First-principles data

## O_i point defect near the interface of a-HfO2 on a-InGa3Zn2O8, in amorphous HfO2, 3.4 Å away from interface 2, relaxed coordination 2 × Hf + 1 × O in charge state +2 and 3 × Hf in charge state -2
TASK results
remark: one site in one model; one charge is only metastable; the glass itself may hold the carrier; includes a wider rearrangement of the stack; not converged with the cell's size; the same calculation in HSE06 missed its lab check
transition level above valence band of amorphous InGa3Zn2O8 (+2/+1): -0.39 eV

## reaction Ni(Me-amd)2* → Ni(CH3NC(CH3)NCH2)(Me-amd)* + H* on Al/Ni-terminated NiAl(110) precovered with 21.9 Ni per nm², 1.64 nm² cell, Me-amd: N,N'-dimethylacetamidinate
r²SCAN+rVV10//rev-vdW-DF2 results
remark: the same calculation in rev-vdW-DF2 missed its lab check on clean surfaces' barriers; may include the slab's own magnetism; the program warned about an electronic state
energy of the transition state relative to the gas-phase reactant: -3.63 eV

## amorphous phase of In-Ga-Zn-O with 1:2:1 cation stoichiometry, O atom (bonded to 2 Ga and 1 Zn at 1.83 to 2.03 Å), quenched structure 6, no defects
LAK on r²SCAN geometries results
remark: such values missed their lab check; a learned potential made the glass
quadrupole coupling C_Q of ¹⁷O: 4.36 MHz

## Ti–O bond cleavage in Ti(OH)3-OTi(OH)3 (a cluster model of TiO2) by NH3 in aqueous solution, 3 extra explicit H2O, [etchant] = 1 M, incoming ligand coordinates to the metal first
ωB97M-V/SMD//B3LYP-D4 results
remark: this method missed its lab check; B3LYP-D4 and ωB97M-V disagree, so the saddle may be misplaced; the metal has fewer neighbors than in many solids, so may react far more easily than its film; the metal may hold too few waters; ωB97M-V's barriers on metals are below measured ones; forms with a further bridge, which can be much lower, were left out
Gibbs energy barrier at 25 °C (largest rise from the reactants or any minimum reached first): 40.7 kJ/mol
log10 of the Eyring rate per bond in s⁻¹ (25 °C, 1 mol/L of etchant): 5.7

## aqueous complex formation ([Zn(C2H8N2)2(H2O)2]^2+ + C2H8N2 = [Zn(C2H8N2)3]^2+ + 2 H2O), ligand, in any protonation state: ethylenediamine
ωB97M-V/C-PCM//B3LYP-D4 with no outer waters results
remark: the same calculation in ωB97M-V/SMD missed its lab check
log10 of the binding constant at 25 °C: 9.6

## Sr and Ge co-doped wurtzite GaN (4.17% and 4.17% of cation sites, respectively), zero external stress, random alloy modelled by one Ga44Sr2Ge2N48 SQS
r²SCAN+rVV10 results
mean Bader charge of Ga: 1.66 e
mean Bader charge of Sr: 1.44 e
mean Bader charge of Ge: 2.06 e
mean Bader charge of N: -1.67 e

## a-Ga-Zn-O (cation ratio Ga:Zn = 2:1), Ga atom (neighbours O at 1.82, 1.84, 1.88 and 1.89 Å; nearest metal Ga at 2.94 Å; 4.28 Å from the defect) at an O vacancy holding one H (charge 0; as H on metal; the missing O was bonded to 2 Ga and 1 Zn; nearest metals Ga at 1.8 Å, Ga at 2.0 Å, Zn at 2.4 Å, Ga at 3.6 Å and Ga at 3.6 Å)
DFT (r2SCAN) results
remark: not checked against measurements; a learned potential made the glass; it may ionize in a larger cell; this method's Ga and In couplings were 30 to 70% too small in two measured radicals; the isotropic part lacks core polarization; this form is never the stable one in HSE06
isotropic ⁶⁹Ga hyperfine coupling: 102 MHz
principal ⁶⁹Ga hyperfine value (smallest in size): 98.0 MHz
principal ⁶⁹Ga hyperfine value (middle in size): 99.0 MHz
principal ⁶⁹Ga hyperfine value (largest in size): 108 MHz

## α-gallium nitride, Li-Si pair (Li(Ga)–Si(Ga)), charge 0, Cs symmetry, local vibrational mode: the 9th highest of 11, in a phonon gap
DFT (r2SCAN) results
remark: its lab check passed, but had no case like this
harmonic wavenumber: 400 cm-1
harmonic wavenumber (³⁰Si in place of ²⁸Si at the defect's Si): 394 cm-1